Computed values

An In atom (bonded to 5 O; 3.56 Å from the defect) at interstitial H (charge -1; as H on metal; nearest metals Ga at 1.6 Å, Zn at 2.4 Å, Ga at 3.3 Å, Zn at 3.4 Å and Zn at 3.5 Å) in amorphous InGaZnO₄ with a low mass density of 4.75 g cm⁻³ was studied in LAK on r²SCAN geometries (remark: such values missed their lab check, which had only other elements; a learned potential made the glass; usually not the lowest form at this charge), where its ¹¹⁵In quadrupolar coupling constant C_Q equals 334 MHz.